First-principles data

formula & symmetry & system & theory & remark & result \\
\hline
Sc$_{4}$Pt$_{2}$PdCu & R-3m & point defect Ga$_{Pt}$, 1 in 8 & HSE12s & - & density of states within about 0.4 eV of the Fermi level 0.465 states/eV per atom \\
La$_{2}$AlSi & Pmc2$_{1}$ & - & PET-OMAD-S (machine-learned potential) & without LO-TO splitting & highest zone-center phonon frequency 322 cm-1 \\
Zr3TiVGe3 & P-31m & As substituting for Ge, 1 in 12 & DFT (PBEsol) & - & density of states within about 0.4 eV of the Fermi level 0.623 states/eV per atom \\
Rb$_{2}$SrSn$_{2}$Se$_{4}$ & C2/m & (010)-oriented surface, 4.2 Å film & HISS & - & computed smallest direct gap 1.879 eV \\